HSE06+D3(BJ) gives ZrNb3S8 in #164 an elastic stiffness c33 of 75.73 GPa, an elastic stiffness c44 of 27.86 GPa and a Poisson's ratio (Hill) of 0.178.
PBE0 gives KInO2 in #194 an elastic stiffness c33 of 173.9 GPa, an elastic stiffness c44 of 36.96 GPa, a Poisson's ratio (Hill) of 0.278, a polycrystalline longitudinal elastic wave velocity v_l of 5.623 km/s, a polycrystalline shear wave velocity of 3.117 km/s and an elastic Debye temperature θ_D of 424.4 K.